Simulation summary

Q: What does r²SCAN give for trigonal SrRhV₂O₈ (P3̄m1, No. 164)?
A: The interband part of Im ε(ω) at a photon energy of 3 eV is 0.59 and the interband part of Im ε(ω) at a photon energy of 5 eV is 5.6.

Task: estimate the r²SCAN result for rhombohedral Au₆In (R3̄, No. 148).
Answer: interband part of Im ε(ω) at a photon energy of 3 eV 7.7 and interband part of Im ε(ω) at a photon energy of 5 eV 5.1

Q: What does r²SCAN give for hexagonal Hf₃GeN₂ (P6₃/mmc, No. 194)?
A: The interband part of Im ε(ω) at a photon energy of 0.5 eV is 55, the interband part of Im ε(ω) at a photon energy of 0.75 eV is 50, the interband part of Im ε(ω) at a photon energy of 1 eV is 39, the interband part of Im ε(ω) at a photon energy of 1.25 eV is 38, the interband part of Im ε(ω) at a photon energy of 1.5 eV is 37 and the interband part of Im ε(ω) at a photon energy of 2 eV is 31.

Task: estimate the r²SCAN result for rhombohedral Ti₃Ta₃Ir₂ (R32, No. 155).
Answer: interband part of Im ε(ω) at a photon energy of 0.5 eV 99, interband part of Im ε(ω) at a photon energy of 0.75 eV 57, interband part of Im ε(ω) at a photon energy of 1 eV 42, interband part of Im ε(ω) at a photon energy of 1.25 eV 37, interband part of Im ε(ω) at a photon energy of 1.5 eV 41 and interband part of Im ε(ω) at a photon energy of 2 eV 35

Task: estimate the r²SCAN result for La2ScAu3Al4 (P-4m2).
Answer: interband part of Im ε(ω) at a photon energy of 3 eV 10 and interband part of Im ε(ω) at a photon energy of 5 eV 7.8

Task: estimate the r²SCAN result for orthorhombic CeNi₄Si (Cmmm, No. 65).
Answer: interband part of Im ε(ω) at a photon energy of 0.5 eV 69, interband part of Im ε(ω) at a photon energy of 0.75 eV 56, interband part of Im ε(ω) at a photon energy of 1 eV 55, interband part of Im ε(ω) at a photon energy of 1.25 eV 46, interband part of Im ε(ω) at a photon energy of 1.5 eV 35 and interband part of Im ε(ω) at a photon energy of 2 eV 21

Task: estimate the r²SCAN result for triclinic Ir₂Cu₂Zn₅ (P1̄, No. 2).
Answer: interband part of Im ε(ω) at a photon energy of 3 eV 12 and interband part of Im ε(ω) at a photon energy of 5 eV 8.8

Q: What does r²SCAN give for tetragonal TmFe₂Si₂ (I4/mmm, No. 139)?
A: The interband part of Im ε(ω) at a photon energy of 0.5 eV is 39, the interband part of Im ε(ω) at a photon energy of 0.75 eV is 32, the interband part of Im ε(ω) at a photon energy of 1 eV is 26, the interband part of Im ε(ω) at a photon energy of 1.25 eV is 22, the interband part of Im ε(ω) at a photon energy of 1.5 eV is 20 and the interband part of Im ε(ω) at a photon energy of 2 eV is 15.